DFT results

monoclinic hafnium dioxide [P2<sub>1</sub>/c], nearest-neighbor N<sub>O</sub>–N<sub>O</sub> pair, charge -1, spin 1/2, on the O site with 4 Hf at a mean 2.20 Å and the O site with 4 Hf at a mean 2.20 Å, about Ci symmetry, nucleus: O with 3 Hf at 2.03 to 2.11 Å, 2.94 Å from the atom with the most spin, mean of 2 alike by HSE06 (remark: this charge is never the stable one) => principal component of A(¹⁷O) with the smallest absolute value -1.50 MHz, intermediate-magnitude principal value of the ¹⁷O hyperfine tensor -1.69 MHz, ¹⁷O principal hyperfine coupling constant (largest in magnitude) -4.97 MHz, core-polarization contribution to the ¹⁷O isotropic hyperfine coupling constant 0.76 MHz
low quartz (silicon(IV) oxide), nearest-neighbor Cu<sub>i</sub>–N<sub>O</sub> pair, charge +1, spin 1/2, about C1 symmetry, nucleus: O with 2 Si at 1.63 to 1.67 Å and 1 Cu at 2.31 Å, 2.31 Å from the atom with the most spin by HSE06 => principal component of A(¹⁷O) with the smallest absolute value -19.9 MHz, intermediate-magnitude principal value of the ¹⁷O hyperfine tensor -20.2 MHz, ¹⁷O principal hyperfine coupling constant (largest in magnitude) -42.9 MHz, core-polarization contribution to the ¹⁷O isotropic hyperfine coupling constant 5.50 MHz
corundum (aluminium oxide), C<sub>O</sub>, charge +3, spin 1/2, about C1 symmetry, nucleus: O with 1 C at 1.41 Å and 3 Al at 1.89 to 2.19 Å, 1.41 Å from the atom with the most spin by HSE06 => principal component of A(¹⁷O) with the smallest absolute value 4.99 MHz, intermediate-magnitude principal value of the ¹⁷O hyperfine tensor 6.48 MHz, ¹⁷O principal hyperfine coupling constant (largest in magnitude) -39.0 MHz, core-polarization contribution to the ¹⁷O isotropic hyperfine coupling constant 10.3 MHz